crystal & symmetry & case & method & remark & result \\
\hline
ZrPd14Bi & P4/mmm & neutral N interstitial, 32-atom cell & LDA & - & density of states within about 0.4 eV of the Fermi level 0.955 states/eV per atom \\
trigonal Au$_{7}$In$_{6}$Sb$_{2}$ (0001) & P-3m1 & 18.7 Å thick film & HISS & doubtful & density of states within about 0.2 eV of the Fermi level 0.334 states/eV per atom \\